We ran r²SCAN on an O atom (bonded to 2 In and 2 Zn at 1.94 to 2.16 Å) in amorphous phase of In-Ga-Zn-O with 5:1:6 cation stoichiometry (melt-quench model no. 2, without defects) (remark: such values missed their lab check; a learned potential made the glass) and found that its ¹⁷O quadrupole coupling constant (C_Q) is -1.55 MHz and its quadrupolar asymmetry parameter ηQ is 0.88. When single Na atom on freestanding pristine monolayer SnS2 in the 1T phase (relaxed adsorption geometry) is calculated with r2SCAN+rVV10 (remark: this method missed its lab check), the vertical distance from the sheet midplane is 3.30 Å. When an O vacancy (charge 0; 3.1 Å into the amorphous Al2O3 from the interface; nearest its centre are Al at 1.4 Å, Al at 1.6 Å and O at 2.4 Å) in a stack of amorphous ZrO2 on amorphous Al2O3 is calculated with PBEsol on HSE06 geometries (remark: atoms' shifts narrowly missed their lab check; one small model of the interface; includes a wider rearrangement of the stack), the initial-state ΔBE(O 1s) due to the defect (single atom, higher ΔBE of 2 site types 2.6 Å from defect center) is 0.13 eV, the defect-induced O 1s BE shift in the initial-state approximation (one atom, 2.7 Å from the defect center) is -0.11 eV, the defect-induced Al 2p BE shift in the initial-state approximation (one atom, 2.8 Å from the defect center) is -0.17 eV, the defect-induced O 1s BE shift in the initial-state approximation (one atom, 2.9 Å from the defect center) is -0.04 eV, the defect-induced O 1s BE shift in the initial-state approximation (one atom, 3.0 Å from the defect center) is -0.99 eV and the defect-induced O 1s BE shift in the initial-state approximation (one atom, 3.1 Å from the defect center) is 0.08 eV. We ran r2SCAN ΔSCF on r2SCAN+rVV10 geometries on a surface Si atom (bonded to 3 N, and to O of the adsorbate; 1.6 Å below the adsorbate-free surface's top heavy atom) beside adsorbed atomic O on clean (0001) surface of β-Si3N4 (θ = 0.67 nm⁻²) (remark: its lab check passed, but had no case like this; the surface is metastable, as it has a lower form; a bond of the surface opens) and found that its Si 2p3/2 BE (vs. E_vac of the adsorbate-free surface, one-point calibration to experiment) is 107.49 eV, its Si 2p3/2 core-level shift with respect to the substrate line is 0.68 eV, its Si 2p3/2 BE shift from the substrate line (initial-state part only) is 0.54 eV and its final-state component of the Si 2p3/2 CLS (referenced to the substrate line) is 0.14 eV. When an isolated pair of neutral Ru and Cs atoms (lowest electronic state found, relative to the separate atoms) is calculated with scalar-relativistic Hartree-Fock (remark: not checked against measurements), the energy relative to the separated atoms at R = 0.35 Å is 9012.3 eV, the energy relative to the separated atoms at R = 0.4 Å is 6233.3 eV, the energy relative to the separated atoms at R = 0.45 Å is 4511.0 eV, the energy relative to the separated atoms at R = 0.5 Å is 3355.0 eV, the energy relative to the separated atoms at R = 0.6 Å is 1916.3 eV and the energy relative to the separated atoms at R = 0.7 Å is 1114.3 eV. We ran r²SCAN on O_i in a-In-Zn-O (In:Zn = 1:1) (charge 0, as a peroxide ion, with O bonded to In at 2.19 Å, In at 2.23 Å, In at 2.30 Å, and O bonded to Zn at 1.99 Å, In at 2.27 Å) (remark: a learned potential made the glass) and found that its d_O–O is 1.478 Å, its highest defect-mode frequency in the harmonic, fixed-host approximation is 877 cm-1 and its mean Bader charge on those oxygen atoms is -0.71 e. We ran LAK on r2SCAN geometries on SnO2:Ce (P42/mnm, 6.25% of the Sn sublattice, [Ce] = 1.7×10²¹ cm⁻³) (regularly spaced neutral dopants, constrained to the pristine r2SCAN cell, no SO coupling) (remark: not checked against measurements) and found that its VBM energy of the doped crystal relative to the pristine VBM, after alignment at the host cores is -0.016 eV, its spectral weight retained by the valence band edge is 98 %, its cerium character of the valence band edge is 0.0 %, its energy shift of the bottom of the conduction band on doping, with the cores of the host atoms lined up is 0.361 eV, its spectral weight retained by the conduction band edge is 86 % and its Ce contribution to the conduction band minimum is 0.4 %. We ran r2SCAN+rVV10 on a surface P atom (bonded to 3 In, and to Ga of the adsorbate; 0.3 Å below the adsorbate-free surface's top heavy atom) beside reacted GaMe3 (split into C2H6Ga (on P) and CH3 (on In)) on bare InP(110) (coverage 0.68 per nm²) (remark: other products may be lower) and found that its minimum P–In bond length is 2.53 Å, its maximum P–In bond length is 2.67 Å and its substrate–adsorbate bond distance d(P–Ga) is 2.31 Å. We ran r²SCAN on an O atom (bonded to 3 In and 1 Ga; 3.02 Å from the defect) at interstitial H (charge -1; as H on metal; nearest metals In at 1.8 Å, In at 2.0 Å, Ga at 2.1 Å, In at 2.6 Å and In at 3.5 Å) in amorphous In-Ga-Zn oxide (In:Ga:Zn = 4:2:3) (remark: such values missed their lab check; a learned potential made the glass; usually not the lowest form at this charge) and found that its ¹⁷O quadrupole coupling constant (C_Q) is -2.62 MHz and its quadrupolar asymmetry parameter ηQ is 0.43. We ran PBEsol on r2SCAN geometries on dissolved Li in TiAl3 (I4/mmm) (rich limits set by the pure elements or spontaneous vacancies, ignoring other compounds) (remark: the same calculation in r2SCAN missed its lab check; this route is in doubt) and found that its equilibrium activation energy for diffusion by the Al vacancy mechanism, relative to its most stable site (Ti-rich limit) is 2.82 eV and its equilibrium Ea for Al-vacancy-assisted diffusion from the ground-state site, Al-rich is 4.59 eV. When antisite disorder in Pd2Si (P-62m) (long-range order parameter 0.50, where 1 is ordered and 0 random, atoms at rest, averaged over directions) is calculated with LDA + Kubo-Greenwood on PBEsol geometries (remark: not checked against measurements; part may come from the host's own distortion; the lattice partly rebuilt itself on relaxing; a cell changed shape, which a film might not allow), the residual (zero-temperature) resistivity is 147 μΩ cm. When Li2CdGe (Fm-3m) (r2SCAN structure) is calculated with LAK (remark: the lattice has imaginary phonons at 295 K in one or more functionals), the mean Fermi velocity vF is 9.84 ×10⁵ m/s.